[r2SCAN meta-GGA] AuSbTe (C2/c): rigidity modulus = 20 GPa, Young's modulus = 47 GPa
[r2SCAN meta-GGA] Tl2Ca3O6 (Pbam): rigidity modulus = 49 GPa, Young's modulus = 129 GPa
[r2SCAN meta-GGA] V2Si (I4/mcm): rigidity modulus = 119 GPa, Young's modulus = 299 GPa
[r2SCAN+rVV10] MgZn4Se5 (P3m1): rigidity modulus = 25 GPa, Young's modulus = 67 GPa